PET-OMAD-S (machine-learned potential) predicts that Zr2TiGe2 (P4/mbm, No. 127) has a bulk elastic modulus of 121 GPa.